First-principles data

Compound, Space group, System, Method, Calculated band gap [eV]
Ag16Mg8Ge7SiO32, I-4, -, HSE06, 2.0
Ag2In2Se3S, C2, -, HSE06, 1.1
cubic CsNbN2, Fd-3m, -, HSE06, 2.6
orthorhombic Sc5GeAs2, Pnma, treated as non-magnetic, r2SCAN+rVV10, 0.0
Mg2Ge2As3P, C2, -, r2SCANh, 2.0
hexagonal MgCN3H3, P6_3/m, -, HSE06, 5.2
orthorhombic LaZn3In, Cmme, -, r2SCAN+rVV10, 0.0
monoclinic AgCuHgSiS4, Pc, -, r²SCAN, 0.8
rhombohedral Ca2PbI6, R-3m, -, HSE06, 3.3
trigonal Ba3ZnNb2O9, P-3m1, -, HSE06, 4.3
tetragonal Zr2Ni2GaSb, I-42d, -, HSE06 with spin-orbit coupling, 0.7
monoclinic Ag2HgSiSe2S2, C2, -, r²SCAN, 0.6
tetragonal CaGaAlSe4, P4/nbm, -, DD-r2SCANH with spin-orbit coupling, 3.7
cubic LuHf7O16, Fm-3m, -, r2SCAN0, 0.0
monoclinic CdGa4Sb4Se, Cm, -, HSE06, 0.7
Bi3SbSe6, Cm, -, HSE06, 0.7